According to DFT-PBE, MnZrO₃ (R3̄, rhombohedral) (under uniaxial strain of -1.6% in the [11̄00] direction) has a magnetic moment of 0.0 μB/atom.
At the mBJ level, Li₂AsBiO₆ (R3, rhombohedral) (remark: doubtful) shows a hole mass (harmonic mean over directions) of 3.229 m_e.
According to DFT (LDA), Ta3Nb2C5 (C2/m) (+1% uniaxial strain along [010]) has a volume of 11 Å³/atom.
According to HSE06@PBE, strontium zirconium oxide (SrZrO₃) (I4/mcm, tetragonal) (lattice parameters set to BaZrO₃ values) has a calculated band gap of 5.3 eV.